crystal & theory & remark & result \\
\hline
amorphous Si54Al46 oxynitride with 11% N & r²SCAN+rVV10 & a learned potential made the glass & density 2.689 g/cm³; Young's modulus 112 GPa; mean coordination of the cations 4.15; mean bond length 1.721 Å; formation energy -2.80 eV/atom \\
melt-quenched amorphous 64SnO₂–20SiO₂–16ZnO (mol%) & r²SCAN & a learned potential made the glass & static dielectric constant 12.0 \\
melt-quenched amorphous SiO₁.₅₃N₀.₃₁₃ & r²SCAN with HSE06's shift & a learned potential made the glass & calculated Tauc gap 6.05 eV; refractive index at 633 nm 1.552 \\
amorphous Ti69Al19Zr12 & r²SCAN & a learned potential made the glass & density 4.605 g/cm³; mean coordination 12.1; mean bond length 2.918 Å; formation energy -0.0516 eV/atom \\
melt-quenched amorphous 63.5HfO₂–17.6Al₂O₃–18.8SiO₂ (mol%) & r²SCAN+rVV10 & a learned potential made the glass & density 6.628 g/cm³; Young's modulus 135 GPa; mean coordination of the cations 5.47; mean bond length 1.973 Å; formation energy -3.44 eV/atom \\
amorphous Hf90Ti10 oxide & r²SCAN & a learned potential made the glass & static dielectric constant 20.4 \\
amorphous Si87P13 oxide & r²SCAN with HSE06's shift & a learned potential made the glass & calculated Tauc gap 7.91 eV; refractive index at 633 nm 1.477 \\
melt-quenched amorphous 50.8Nb₂O₅–38.7SiO₂–10.5La₂O₃ (mol%) & r²SCAN & a learned potential made the glass & static dielectric constant 16.0 \\